DFT (r2SCAN) run on LaNiAsN (P-6m2) (remark: the magnetic order is undecided) finished: net magnetic moment = 0.20 μB/atom
DFT (PBE) run on OsRhIr2Al4 (P4/mmm) finished: net magnetic moment = 0.00 μB/atom
DFT (PBEsol) run on Mg2AuSn2 (P-4m2) finished: net magnetic moment = 0.00 μB/atom
r2SCAN+rVV10 run on Ba2NbO3F2 (I4mm) finished: net magnetic moment = 0.00 μB/atom
r2SCAN+rVV10 run on K4GeSe4 (P-43n) finished: net magnetic moment = 0.00 μB/atom
DFT (PBE) run on CsSn2As2 (R-3m) finished: net magnetic moment = 0.00 μB/atom
r2SCAN+rVV10 run on PbAl2I8 (P2/c) finished: net magnetic moment = 0.00 μB/atom
DFT (r2SCAN) run on CuIn2 (Fm-3m) finished: net magnetic moment = 0.00 μB/atom
r2SCAN+rVV10 run on CaCo2Si2 (I4/mmm) finished: net magnetic moment = 0.00 μB/atom
DFT (r2SCAN) run on NaCaAl4 (F-43m) finished: net magnetic moment = 0.00 μB/atom
DFT (r2SCAN) run on KNaAl2Te4 (I422) finished: net magnetic moment = 0.00 μB/atom
DFT (r2SCAN) run on IrO2 (P-3m1) (remark: the magnetic order is undecided) finished: net magnetic moment = 0.14 μB/atom
DFT (r2SCAN) run on CuGePS (Pca21) finished: net magnetic moment = 0.00 μB/atom
DFT (r2SCAN) run on Chevrel-type CdMo6Se8 finished: net magnetic moment = 0.00 μB/atom
DFT (r2SCAN) run on TlP2N3F2 (P321) finished: net magnetic moment = 0.00 μB/atom
r2SCAN+D4 run on ordered W0.5Mo0.5S2 (Pmm2) finished: net magnetic moment = 0.00 μB/atom
DFT (r2SCAN) run on ThPtPo (P4/nmm) finished: net magnetic moment = 0.00 μB/atom
DFT (LDA) run on Rb2K(TeO3)F (Cm) finished: net magnetic moment = 0.00 μB/atom
DFT (PBEsol) run on SrCo2GeSi (I4mm) finished: net magnetic moment = 0.00 μB/atom
r2SCAN+U run on LiCo2AuO4 (P-3m1) finished: net magnetic moment = 0.00 μB/atom
DFT (r2SCAN) run on C15b Laves phase CaMgNi4 finished: net magnetic moment = 0.23 μB/atom
DFT (r2SCAN) run on ZnSeS2 (Ama2) finished: net magnetic moment = 0.00 μB/atom
DFT (r2SCAN) run on Li2Al3O4N (Cmc21) finished: net magnetic moment = 0.00 μB/atom
DFT (PBEsol) run on CsCo4P3 (P4/mmm) finished: net magnetic moment = 0.00 μB/atom
r2SCAN+rVV10 run on PtSnS (P213) finished: net magnetic moment = 0.00 μB/atom
r2SCAN+rVV10 run on Sr5Cu6ThO12 (P4/mmm) finished: net magnetic moment = 0.00 μB/atom
DFT (r2SCAN) run on Y7Pt3 (P63mc) finished: net magnetic moment = 0.25 μB/atom
r2SCAN+D4 run on PCl3 (R-3) finished: net magnetic moment = 0.00 μB/atom
r2SCAN+rVV10 run on K3SrAg (Cmcm) finished: net magnetic moment = 0.00 μB/atom
r2SCAN+rVV10 run on SrThBr6 (Pmma) finished: net magnetic moment = 0.00 μB/atom
DFT (r2SCAN) run on Ti2SnO6 (C2/c) finished: net magnetic moment = 0.00 μB/atom
r2SCAN+U run on perovskite KCoF3 finished: net magnetic moment = 0.00 μB/atom